Calculated properties

Q: What does AM05 give for post-perovskite magnesium metasilicate (remark: doubtful: it includes the strain energy of another functional's geometry)?
A: The formation enthalpy is -2.65 eV atom⁻¹.
When MgSiO3 (enstatite, Pbca) is measured, the formation enthalpy is -1550 kJ/mol (298 K).